DFT results

K<sub>2</sub>SBr<sub>6</sub> in Fm-3m, keeping the K<sub>2</sub>SCl<sub>6</sub> lattice / hybrid DFT (HSE06) / calculated band gap: 1.8 eV
LaCoCu<sub>2</sub> in R3m / BLYP / calculated band gap: 0.0 eV
2H-copper aluminum oxide in P6<sub>3</sub>/mmc, under uniaxial strain of -3% in the [1-100] direction / DD-RSH-CAM / calculated band gap: 4.3 eV
VPbO2 in R-3m, +2% uniaxial strain along [11-20], other dimensions held / hybrid DFT (HSE06) / calculated band gap: 0.0 eV